According to DFT (PBEsol), N replacing O in the Ti<sub>3</sub>AlC(001) / a-HfO<sub>2</sub> / Ti<sub>3</sub>AlC(001) stack (at interface 1, 1.6 Å away from the last atomic plane of the electrode, bonded to 1×Al and 2×Hf, 7.2×10¹³ cm⁻²) (remark: one site in one model) has a Bader electrons gained by the electrode from the defect of -0.36 and a Bader partial charge of N of -1.90 e.

At the hybrid DFT (HSE06) level, an interstitial gold atom in silicon (total magnetic moment 0 μB for q = +1 and 1 μB for q = 0) (remark: one charge is never the lowest (negative U); one vibration describes it poorly; from an extrapolated curve; such values missed their lab check) shows a dimensionless Huang–Rhys coupling constant S for the defect relaxing in charge state 0 from its charge +1 geometry of 23.